Simulation summary

crystal	space group	method	result
Ta4Mn5CoAl2	C2/m	r2SCAN	anisotropy field μ0H_A (self-consistent r2SCAN) 43.4 T; κ (magnetic hardness, r2SCAN, self-consistent) 10.04; upper bound on (BH)_max from self-consistent r2SCAN 9 kJ/m³; magnetic polarization (J = μ_0M) from r2SCAN 0.22 T
YGaO2	R-3m	r2SCAN	crystal density 5.13 g/cm3; signed distance to the hull of all other phases (positive above) 117 meV atom⁻¹; cohesive energy per atom 5.92 eV per atom; total DOS at the Fermi energy 0.08 per eV per atom